## PbIn₂Ni₅ [I4/mmm]
TASK results
density of states within about 0.2 eV of the Fermi level: 0.570 states/eV per atom

## TiTaMo4 [F-43m]
WC results
remark: doubtful: it includes the strain energy of another functional's geometry
formation energy: 0.0 eV/atom

## AuNi₂Hf₂ [P4/mbm], biaxially strained by -3% in the (100) plane, cell otherwise fixed
PET-OMat-S (machine-learned potential) results
energy relative to the unstrained cell: 34.23 meV/atom
mean in-plane stress, positive in tension: -12.17 GPa

## Al₂Rh₃Mo [P4/mmm], [001] axis strained uniaxially by -0.75%
r2SCAN-L results
remark: doubtful: the average over energy may be far from the value at the Fermi level itself, and can even change the other way
density of states within about 0.2 eV of the Fermi level: 0.375 states/eV per atom

## PdFeNb₆ [Pm3̄]
PET-OMat-S (machine-learned potential) results
lowest optical phonon at the zone centre (negative if imaginary): 113.6 cm⁻¹

## Co₃Pt₂Mn [C2/m], [010] axis strained uniaxially by +0.75%
HSE06 results
remark: doubtful: the cell isn't fully relaxed
density of states within about 0.2 eV of the Fermi level: 0.297 states/eV per atom
spin polarisation near the Fermi level: -33.22 %
largest spin moment on one atom: 4.163 μB
energy relative to the unstrained cell: 7.240 meV/atom
uniaxial stress, positive in tension: -1.409 GPa

## Ag4Au5Mn [P2/m]
r2SCAN+rVV10 results
remark: not the ground state
volume: 17 Å³/atom

## In4Hf3PbTe4 [Pm]
r2SCAN results
density of states within about 0.4 eV of the Fermi level: 0.451 states/eV per atom